Calculations on an O vacancy (charge +1; the missing O was bonded to 2 Ga and 1 Zn; nearest metals Ga at 1.5 Å, Ga at 1.8 Å, Zn at 2.0 Å, In at 3.2 Å and Zn at 3.2 Å) in amorphous In-Ga-Zn oxide (In:Ga:Zn = 1:1:2) with DFT-HSE06 (remark: not checked against measurements; a learned potential made the glass; the structure isn't a minimum in HSE06) yield an energy above the average of the two neighbouring charge states (positive values indicate a form that is never stable) of 1.23 eV.
With DFT-HSE06, we obtain for an O vacancy holding one H (charge 0; as H on metal; the missing O was bonded to 2 Ga; nearest metals Ga at 1.8 Å, Ga at 2.5 Å, Zn at 2.7 Å, Ga at 2.8 Å and Zn at 3.0 Å) in a-In–Ga–Zn–O with cation ratio In:Ga:Zn = 1:4:1 (remark: not checked against measurements; a learned potential made the glass) an energy above the average of the two neighbouring charge states (positive values indicate a form that is never stable) of 1.32 eV.
Calculations on an O vacancy (charge +1; the missing O was bonded to 3 In and 1 Zn; nearest metals Zn at 1.9 Å, In at 2.1 Å, In at 2.2 Å, In at 2.8 Å and Zn at 3.0 Å) in a-In–Ga–Zn–O with cation ratio In:Ga:Zn = 5:1:3 with DFT-HSE06 (remark: not checked against measurements; a learned potential made the glass; it may ionize in a larger cell) yield an energy above the average of the two neighbouring charge states (positive values indicate a form that is never stable) of 0.72 eV.
Calculations on an O vacancy (charge +1; the missing O was bonded to 4 In; nearest metals In at 2.2 Å, In at 2.3 Å, In at 2.4 Å, In at 2.5 Å and In at 3.2 Å) in a-In–Ga–Zn–O with cation ratio In:Ga:Zn = 4:2:3 with DFT-HSE06 (remark: not checked against measurements; a learned potential made the glass; it may ionize in a larger cell) yield an energy above the average of the two neighbouring charge states (positive values indicate a form that is never stable) of 1.15 eV.
Calculations on an O vacancy (charge +1; the missing O was bonded to 2 Ga and 1 Zn; nearest metals Ga at 1.8 Å, Zn at 2.1 Å, Ga at 2.5 Å, In at 3.4 Å and In at 3.7 Å) in low-density amorphous InGaZnO₄ (5.24 g/cm³) with DFT-HSE06 (remark: not checked against measurements; a learned potential made the glass) yield an energy above the average of the two neighbouring charge states (positive values indicate a form that is never stable) of 0.31 eV.
Calculations on an O vacancy (charge +1; the missing O was bonded to 3 Ga; nearest metals Ga at 1.8 Å, Ga at 2.1 Å, Ga at 2.6 Å, Ga at 3.1 Å and Ga at 3.1 Å) in amorphous gallium-zinc oxide (5:1 Ga:Zn) with DFT-HSE06 (remark: not checked against measurements; a learned potential made the glass) yield an energy above the average of the two neighbouring charge states (positive values indicate a form that is never stable) of 0.79 eV.
Calculations on an O vacancy (charge +1; the missing O was bonded to 2 In and 1 Zn; nearest metals In at 2.0 Å, Zn at 2.1 Å, In at 2.2 Å, In at 3.1 Å and In at 3.3 Å) in amorphous In-Zn oxide (In:Zn = 1:1) with DFT-HSE06 (remark: not checked against measurements; a learned potential made the glass; it may ionize in a larger cell) yield an energy above the average of the two neighbouring charge states (positive values indicate a form that is never stable) of 0.85 eV.
Calculations on an O vacancy (charge +1; the missing O was bonded to 1 In and 2 Zn; nearest metals Zn at 1.8 Å, In at 2.0 Å, Zn at 2.3 Å, In at 3.1 Å and In at 3.6 Å) in amorphous indium-zinc oxide (5:1 In:Zn) with DFT-HSE06 (remark: not checked against measurements; a learned potential made the glass; it may ionize in a larger cell) yield an energy above the average of the two neighbouring charge states (positive values indicate a form that is never stable) of 0.74 eV.
Calculations on an O vacancy (charge +1; the missing O was bonded to 2 In and 1 Ga; nearest metals In at 1.6 Å, In at 2.3 Å, Ga at 2.8 Å, Zn at 3.3 Å and Ga at 3.4 Å) in a-In–Ga–Zn–O with cation ratio In:Ga:Zn = 1:3:2 with DFT-HSE06 (remark: not checked against measurements; a learned potential made the glass) yield an energy above the average of the two neighbouring charge states (positive values indicate a form that is never stable) of 0.56 eV.
Calculations on an O vacancy holding one H (charge 0; as H on metal; the missing O was bonded to 3 In and 1 Ga; nearest metals In at 2.1 Å, In at 2.4 Å, Ga at 2.6 Å, In at 3.0 Å and In at 3.0 Å) in a-In–Ga–Zn–O with cation ratio In:Ga:Zn = 4:1:1 with DFT-HSE06 (remark: not checked against measurements; a learned potential made the glass) yield an energy above the average of the two neighbouring charge states (positive values indicate a form that is never stable) of 1.40 eV.
With DFT-HSE06, we obtain for an O vacancy (charge +1; the missing O was bonded to 3 Ga; nearest metals Ga at 1.7 Å, Ga at 1.9 Å, Ga at 2.0 Å, Ga at 3.1 Å and Ga at 3.4 Å) in amorphous-phase Ga₂O₃ (remark: not checked against measurements; a learned potential made the glass) an energy above the average of the two neighbouring charge states (positive values indicate a form that is never stable) of 0.67 eV.
Calculations on an O vacancy (charge +1; the missing O was bonded to 2 In, 1 Ga and 1 Zn; nearest metals Zn at 2.1 Å, In at 2.2 Å, In at 2.3 Å, Ga at 2.5 Å and In at 3.3 Å) in a-In–Ga–Zn–O with cation ratio In:Ga:Zn = 1:2:1 with DFT-HSE06 (remark: not checked against measurements; a learned potential made the glass) yield an energy above the average of the two neighbouring charge states (positive values indicate a form that is never stable) of 0.11 eV.
Calculations on an O vacancy (charge +1; the missing O was bonded to 1 In, 1 Ga and 1 Zn; nearest metals Ga at 1.7 Å, Zn at 2.0 Å, In at 2.1 Å, In at 3.2 Å and Zn at 3.5 Å) in amorphous In-Ga-Zn oxide (In:Ga:Zn = 2:3:1) with DFT-HSE06 (remark: not checked against measurements; a learned potential made the glass) yield an energy above the average of the two neighbouring charge states (positive values indicate a form that is never stable) of 0.22 eV.
Calculations on an O vacancy holding one H (charge 0; as H on metal; the missing O was bonded to 3 In and 1 Ga; nearest metals Zn at 1.7 Å, Ga at 1.8 Å, In at 2.5 Å, Zn at 2.9 Å and Zn at 3.5 Å) in amorphous In-Ga-Zn oxide (In:Ga:Zn = 3:1:2) with DFT-HSE06 (remark: not checked against measurements; a learned potential made the glass) yield an energy above the average of the two neighbouring charge states (positive values indicate a form that is never stable) of 1.89 eV.
Calculations on an O vacancy (charge +1; the missing O was bonded to 4 Zn; nearest metals Zn at 1.9 Å, Zn at 1.9 Å, Zn at 2.0 Å, Zn at 2.4 Å and Zn at 3.4 Å) in amorphous In-Zn oxide (In:Zn = 1:2) with DFT-HSE06 (remark: not checked against measurements; a learned potential made the glass; it may ionize in a larger cell) yield an energy above the average of the two neighbouring charge states (positive values indicate a form that is never stable) of 0.42 eV.
Calculations on an O vacancy (charge +1; the missing O was bonded to 2 In and 1 Ga; nearest metals Ga at 1.9 Å, In at 2.2 Å, In at 2.6 Å, In at 3.5 Å and In at 3.7 Å) in amorphous In-Ga-Zn oxide (In:Ga:Zn = 3:1:1) with DFT-HSE06 (remark: not checked against measurements; a learned potential made the glass; it may ionize in a larger cell) yield an energy above the average of the two neighbouring charge states (positive values indicate a form that is never stable) of 0.56 eV.